Simulation summary

r2SCAN+rVV10 run on Ru3Se5F2 (space group Pmma) (remark: the magnetic order is undecided) finished: magnetization M = 0.2 Bohr magnetons per atom
r2SCAN run on KFe2P4 (space group I4/mmm) finished: formation energy = -0.3 eV/atom
r2SCAN run on CoNiPd2 (space group Fm-3m) finished: rigidity modulus = 39 GPa, Young's modulus = 109 GPa
r2SCAN run on TaRe2C (space group I4/mmm) finished: formation energy = -0.3 eV/atom
r2SCAN+rVV10 run on AgCo2InTe6 (space group P21), without spin polarization finished: average volume per atom = 27 Å³/atom
r2SCAN run on Nb7WMn4Ge2 (space group Pmm2) finished: rigidity modulus = 109 GPa, Young's modulus = 267 GPa
G0W0 with the Bethe-Salpeter equation (from r2SCAN) run on lithium metathiogermanate (space group Cmc21) finished: energy of the lowest-lying direct excitonic state at the G₀W₀+BSE level = 3.80 eV, calculated E_b of the optical-gap exciton = 0.77 eV
r2SCAN run on Mn6FeIr4Ga (space group I-4m2) finished: crystallographic density D_x = 12.31 g/cm³, formation energy with respect to competing phases = 34 meV atom⁻¹, E_coh = 4.99 eV/atom, density of states at the Fermi level = 0.42 per eV per atom
r2SCAN run on Mn4Ir3Al (space group I-4m2) finished: formation energy = -0.5 eV/atom
r2SCAN run on Ca2LaYMg2Ta2O12 (space group P1) finished: formation energy with respect to competing phases = -3 meV atom⁻¹
r2SCAN+U run on Al2RuVO6 (space group R3) finished: formation energy = -2.6 eV/atom
r2SCAN+rVV10 run on thallium indium diselenide (space group I4/mcm), (110) surface finished: valence band maximum below the vacuum level = 4.6 eV
r2SCAN run on NiGe4 (space group I4/mmm) finished: crystallographic density D_x = 6.58 g/cm³, formation energy with respect to competing phases = 245 meV atom⁻¹, E_coh = 3.89 eV/atom, density of states at the Fermi level = 0.26 per eV per atom
r2SCAN+rVV10 run on LuGa3O6 (space group C2/c) finished: average volume per atom = 11 Å³/atom
r2SCAN run on Sc3B4 (space group Immm) finished: magnetization M = 0.1 Bohr magnetons per atom
r2SCAN run on Y2ThFe4Rh2Ge2Si4 (space group I4/mmm) finished: formation energy = -0.7 eV/atom